Computed values

| crystal | space group | case | theory | remark | result | experiment |
|---|---|---|---|---|---|---|
| TaMoS4 | C2/m | sheet, 1 layer | PBE+D3(BJ) | - | mean distance to the nearest neighbour 2.426 Å; height between the outermost atoms 3.134 Å; lattice constant a 3.245 Å; lattice constant b 5.626 Å | - |
| In₂PAs | Pm | V_As⁰ (site 2 of 3), 24-atom supercell, referenced to the pure elements | PBE+D3(BJ) | doubtful: it includes the strain energy of another functional's geometry | defect formation energy 2.13 eV | - |
| SiGeO₄ | P6₃ | - | GGA-PBE | - | volume 17.0 Å³/atom | - |
| InGaSeTe | R3m | I substituting for Te, 1 in 7 | PBE+D3 | doubtful: it includes the strain energy of another functional's geometry | substitution energy 0.67 eV | - |
| zinc-blende aluminum phosphide | - | (110)-oriented surface, 11.6 Å thin film | revPBE+D3(BJ) | - | electron affinity 4.48 eV | - |
| MgCdCl₄ (magnesium cadmium chloride) | C2/m | - | PBE+D3 | doubtful: it includes the strain energy of another functional's geometry | energy of formation -1.55 eV/atom | - |
| ZrWC | P3m1 | (11-20) surface, 6.3 Å film | GGA-PBE | - | density of states within about 0.2 eV of the Fermi level 0.661 states/eV per atom | - |
| Al₂PAs | P3m1 | - | r²SCANh | - | calculated band gap 2.54 eV | - |
| SiGe2N4 | P21/m | (010) surface, 4.5 Å film | WC | doubtful: it includes the strain energy of another functional's geometry | surface energy 2.42 J/m2 | - |
| white tin (tin) | - | (110)-oriented surface, 6.3 Å thin film | WC | doubtful: it includes the strain energy of another functional's geometry | surface energy 0.72 J/m2 | Sn (I41/amd): mean surface energy 0.68 J/m² (polycrystal) |
| CoCu3 | Pm-3m | (111) surface, 8.2 Å film | revPBE | - | net moment 0.36 μB/atom | - |
| gallium oxide | - | slab cut parallel to the (0001) plane, ~9 Å thick, outermost Ga replaced by Y | HSE06@PBE | - | electron affinity 0.96 eV | - |
| Li₂HfMoO₆ (lithium hafnium molybdenum oxide) | R3 | W_Mo, 1 in every 4 substituted | PET-OMAD-S (machine-learned potential) | - | substitution energy -1.05 eV | - |
| HfZrNbN3 | I4mm | (110) surface, 4.5 Å film | r²SCAN | - | density of states within about 0.2 eV of the Fermi level 0.427 states/eV per atom | - |
| Al₃Nb₃N₈ (aluminum niobium nitride) | Pm | - | PBE0 | - | calculated band gap 3.51 eV | - |
| V3Al | Pm-3n | Zn substituting for Al, 1 in 8 | GGA-PBEsol | - | lattice constant a 4.747 Å; mean distance from the doped site to its 12 nearest neighbours 2.659 Å; change in volume per atom -0.409 % | - |